Simulation summary

Q: What does transition-state theory on r2SCAN+rVV10 give for the reaction SiH2Cl2(g) → SiH2Cl* + Cl* (dissociative adsorption; SiH2Cl goes to the Ge atom and Cl to the Si atom) at two neighbouring rebonded atoms at a step's foot (bare Si and bare Ge) on otherwise H-covered Si(001)-2×1 with rebonded SB steps (4.73 nm² cell) (remark: this method missed its lab check on barriers; a barrierless path may exist)?
A: The log10 of the rate constant in s⁻¹ from the adsorbed state at 800 °C is 11.7 and the log10 of the rate constant in s⁻¹ from the adsorbed state at 1000 °C is 11.7.

Task: estimate the transition-state theory on r2SCAN+rVV10 result for the etch step *RuF3 + *F → RuF4(g) (the Ru is an adatom, and takes F from the terrace) on Ru(0001) with its terrace covered by 1.0 F per nm² (in-plane supercell area: 1.01 nm2) (remark: not checked against measurements; a higher saddle may lie on the way; a structure isn't fully relaxed; the products lie above the transition state).
Answer: log10 of the rate coefficient for barrier crossing in s⁻¹ at 25 °C 1.9, log10 of the rate coefficient for barrier crossing in s⁻¹ at 250 °C 6.5 and log10 of the rate coefficient for barrier crossing in s⁻¹ at 600 °C 8.9

Q: What does transition-state theory on RPBE//r2SCAN+rVV10 give for the reaction O-SiMe2(NMe2)* + H2O2 → O-SiMe2(OOH)* + HNMe2 (co-reactant's ligand exchange; following O-H* + SiMe2(NMe2)2 → O-SiMe2(NMe2)* + HNMe2; the grafted Si is bonded to one O of the surface) on α-cristobalite SiO2(101) terminated by 4.9 non-geminal single silanol groups per nm² (1.63 nm² simulation cell) (remark: r2SCAN+rVV10 missed its lab check on barriers; a higher saddle may lie on the way; a lower path may exist)?
A: The log10 of the rate constant in s⁻¹ from the adsorbed state at 100 °C is -3.6, the log10 of the rate constant in s⁻¹ from the adsorbed state at 200 °C is -0.2, the log10 of the rate constant in s⁻¹ from the adsorbed state at 300 °C is 2.0 and the log10 of the rate constant in s⁻¹ from the adsorbed state at 400 °C is 3.6.

Task: estimate the transition-state theory on r2SCAN+rVV10 result for the reaction GaCH3(g) + H* → GaH(CH3)* (insertion in a surface bond) at a surface Si atom on H/Si(110) (computational cell spanning 1.25 nm^2) (remark: not checked against measurements).
Answer: log10 of the rate constant (s⁻¹) for reaction from the adsorbed state at 800 °C 9.9

Q: What does transition-state theory on rev-vdW-DF2//r2SCAN+rVV10 give for the etch step (*N)2(*NH)Ge(NH2) + HF(g) + H2O(g) → (*N)2(*NH)GeF + H2O(g) + NH3(g) (HF replacing NH2, with H2O as the proton's relay; Ge in place of the reacting Si atom) on β-phase Si3N4 (0001) surface functionalized with NH2 at 6.0 groups/nm² and NH at 6.0 groups/nm² (lateral cell size: 1.50 nm²) (remark: r2SCAN+rVV10 missed its lab check on barriers)?
A: The log10 of the rate constant in s⁻¹ for reaction from the adsorbed state at 25 °C is -1.4, the log10 of the rate constant in s⁻¹ for reaction from the adsorbed state at 250 °C is 4.4 and the log10 of the rate constant in s⁻¹ for reaction from the adsorbed state at 600 °C is 7.5.

Task: estimate the transition-state theory on HSE06-D3(BJ)//r2SCAN+rVV10 result for the etch step (*Ge)3GeF + HF(g) + HF(g) → (*Ge)2GeF2 + *GeH + HF(g) (HF breaking the Ge-Ge back bond, with a second HF as the proton's relay) on Ge(111), with one H on each top Ge atom (1.25 nm² cell) (remark: r2SCAN+rVV10 missed its lab check on barriers).
Answer: log10 of the rate constant in s⁻¹ for reaction from the adsorbed state at 25 °C -26.9, log10 of the rate constant in s⁻¹ for reaction from the adsorbed state at 250 °C -10.1 and log10 of the rate constant in s⁻¹ for reaction from the adsorbed state at 600 °C -1.2

Task: estimate the transition-state theory on rev-vdW-DF2//r2SCAN+rVV10 result for the etch step *MoCl3 + *Cl → MoCl4(g) (the Mo is an adatom, and takes Cl from the terrace) on Mo(110) with 5.4 Cl per nm² on its terrace (1.12 nm² cell) (remark: not checked against measurements; a structure isn't fully relaxed; its electronic state is in doubt; the products lie above the transition state).
Answer: log10 of the rate coefficient for barrier crossing in s⁻¹ at 25 °C 9.4, log10 of the rate coefficient for barrier crossing in s⁻¹ at 250 °C 10.6 and log10 of the rate coefficient for barrier crossing in s⁻¹ at 600 °C 11.3

Task: estimate the transition-state theory on HSE06-D3(BJ)//r2SCAN+rVV10 result for the reaction C (adatom) + Si (top layer) → C (top layer) + Si (adatom) (an adatom's exchange into the top layer) on 2×1-reconstructed clean Si(001) surface at +1.5% biaxial in-plane strain (2.44 nm² simulation cell) (remark: not checked against measurements; a bare dimer is flat rather than buckled in some state; on this stretched face a flat dimer may be lower).
Answer: log10 of the rate constant in s⁻¹ from the start of the path at 400 °C 6.3, log10 of the rate constant in s⁻¹ from the start of the path at 600 °C 7.9, log10 of the rate constant in s⁻¹ from the start of the path at 800 °C 8.9 and log10 of the rate constant in s⁻¹ from the start of the path at 1000 °C 9.5